DFT results

formula & symmetry & case & functional & remark & formation energy [eV/atom] & measured \\
\hline
trigonal intermetallic Pd$_2$Pb$_3$ & No. 164 & - & DFT (PBEsol) & - & -0.14 & - \\
hexagonal TeSe & No. 186 & - & optB88-vdW & doubtful: it includes the strain energy of another functional's geometry & 0.37 & - \\
rhombohedral PbCd$_3$Te$_4$ (lead cadmium telluride) & No. 160 & - & optB88-vdW & - & -0.44 & - \\
GaY2H9 & P-3m1 & - & PET-OMat-S (machine-learned potential) & - & -0.06 & - \\
orthorhombic ZrVSi$_2$ (zirconium vanadium silicide) & No. 26 & - & revTPSS & doubtful: it includes the strain energy of another functional's geometry & -0.67 & - \\
monoclinic intermetallic ScNb$_3$ & No. 10 & - & MACE-MPA-0 (machine-learned potential) & - & 0.08 & - \\
Li2In3Sn2Pb & Pmmm & - & PET-MAD-S 1.6 (machine-learned potential) & - & -0.15 & - \\
monoclinic Ni$_3$Sn$_2$Sb$_2$ (nickel tin antimonide) & No. 12 & - & optB88-vdW & - & -0.08 & - \\
HfTiGe2 & Pmma & - & LAK & doubtful: it includes the strain energy of another functional's geometry & -0.34 & - \\
rhombohedral intermetallic IrCu$_5$ & No. 166 & - & MACE-MPA-0 (machine-learned potential) & - & 0.38 & - \\
cubic intermetallic ThFe$_2$ & No. 227 & ferromagnetic configuration & DFT-LDA & - & -0.10 & - \\
YRu2Ge2 & I4/mmm & - & DFT (PBEsol) & - & -0.67 & - \\
trigonal InGe$_2$SbTe$_5$ & No. 156 & - & DFT (PBE) & doubtful: it includes the strain energy of another functional's geometry & -0.14 & - \\
DyCrB2 & Imma & - & DFT (PBE) & - & -0.17 & - \\
Mg2ZrTiO6 & Fm-3m & - & DFT (PBEsol) & - & -2.57 & - \\
monoclinic SnMoS$_2$Se$_2$ & No. 8 & - & r2SCAN meta-GGA & doubtful: it includes the strain energy of another functional's geometry & -0.33 & - \\
Al3N2P & P3m1 & - & RPBE & - & -0.81 & - \\
rhombohedral Al$_2$CTe & No. 160 & - & rev-vdW-DF2 & - & 0.01 & - \\
tetragonal LaGaAs (lanthanum gallium arsenide) & No. 119 & - & PBE+D3(BJ) & - & -0.89 & - \\
monoclinic intermetallic AgCu$_5$Sn$_2$ & No. 6 & - & r²SCAN+rVV10 & doubtful: it includes the strain energy of another functional's geometry & 0.04 & - \\
trigonal ZrSiC$_2$ & No. 156 & - & PET-OMat-S (machine-learned potential) & - & -0.05 & - \\
C15 ZrFe$_2$ & - & - & r2SCAN meta-GGA & doubtful: it includes the strain energy of another functional's geometry & -0.18 & formation enthalpy -75 kJ/mol \\
monoclinic In$_2$AlGaO$_6$ (indium aluminum gallium oxide) & No. 8 & - & PBE+D3 & doubtful: it includes the strain energy of another functional's geometry & -2.00 & - \\
monoclinic TaZrS$_4$ (tantalum zirconium sulfide) & No. 10 & - & PBE+D3(BJ) & - & -1.41 & - \\